Calculated properties

## triclinic Fe2 Ga1 Ge2 La2 Si1 (P1, No. 1)
r2SCAN results
volume: 19.8 Å³/atom

## ReMn2AlC (P4/mmm)
r2SCAN results
volume: 12.6 Å³/atom

## triclinic Ag3 As2 (P-1, No. 2)
r²SCAN+rVV10 results
volume: 18.9 Å³/atom

## monoclinic Fe7 O11 (C2/c, No. 15)
r²SCAN+U results
volume: 10.1 Å³/atom

## rhombohedral C1 Cs3 I2 (R-3c, No. 167)
r2SCAN results
volume: 50.8 Å³/atom

## NiHf2O5 (P-1)
r²SCAN+U results
volume: 11.6 Å³/atom

## tetragonal Ag1 Ba1 Cu1 Se4 Si1 (I-4, No. 82)
r²SCAN+rVV10 results
volume: 24.6 Å³/atom

## LuMnAl (Imma)
r2SCAN results
volume: 19.0 Å³/atom

## tetragonal Ge2 Nd2 Pt1 (I41/amd, No. 141)
r2SCAN results
volume: 23.7 Å³/atom

## monoclinic Au2 Ru1 Te3 (C2/c, No. 15), NM calculation
r²SCAN+rVV10 results
volume: 22.5 Å³/atom

## triclinic Cs4 N1 Na1 Pb1 S3 (P-1, No. 2)
r2SCAN results
volume: 36.0 Å³/atom

## monoclinic calcium nitride (C2/m, No. 12)
r2SCAN results
volume: 18.4 Å³/atom

## AgAlTi2O6 (C2/m)
r2SCAN results
volume: 10.8 Å³/atom

## Co2Zr2TaN5 (P1)
r²SCAN+rVV10 results
volume: 10.9 Å³/atom

## monoclinic Al1 Ga3 O3 (C2/m, No. 12)
r2SCAN results
volume: 12.8 Å³/atom

## triclinic Fe2 Ga1 Ge2 Si1 Y2 (P1, No. 1), NM calculation
r2SCAN results
volume: 17.2 Å³/atom

## tetragonal Al1 Hf6 P2 (I4/mcm, No. 140)
r²SCAN+rVV10 results
volume: 18.2 Å³/atom

## orthorhombic F1 I3 N2 O2 Y2 Zr2 (Pmmn, No. 59)
r²SCAN+rVV10 results
volume: 21.3 Å³/atom

## Bi4As2S3 (P-3m1)
HSE06+D3 results
volume: 25.4 Å³/atom

## orthorhombic Ge3 La2 V2 (Cmcm, No. 63)
r2SCAN results
volume: 21.8 Å³/atom

## Ge3N4 (I-42m)
r2SCAN results
volume: 11.9 Å³/atom

## monoclinic Mg1 O4 Sn1 Zr1 (Pc, No. 7)
r²SCAN+rVV10 results
volume: 13.6 Å³/atom

## hexagonal Fe1 Ge3 Mn3 (P-6c2, No. 188)
r2SCAN results
volume: 14.8 Å³/atom

## MgNi2Mn3O8 (P2/m)
r²SCAN+U results
volume: 10.6 Å³/atom

## RbDy2AlO5 (R32)
r2SCAN results
volume: 15.1 Å³/atom

## AcInTe2 (I41/amd)
rev-vdW-DF2 results
volume: 38.2 Å³/atom

## orthorhombic Ir1 Sb1 Te1 (Pmn21, No. 31), NM calculation
r²SCAN+rVV10 results
volume: 23.0 Å³/atom

## Li2NiN (P6/mmm)
r2SCAN results
volume: 10.7 Å³/atom

## orthorhombic F5 Ir1 Ti1 (Amm2, No. 38)
r²SCAN+U results
volume: 13.0 Å³/atom

## tetragonal Co1 Cr2 Sc1 (P4/nmm, No. 129)
r2SCAN results
volume: 14.6 Å³/atom

## monoclinic C2 Ga2 N4 O1 (Cm, No. 8)
r²SCAN+rVV10 results
volume: 14.1 Å³/atom

## tetragonal PZT 25/75 (I4mm, No. 107)
r²SCAN+rVV10 results
volume: 13.1 Å³/atom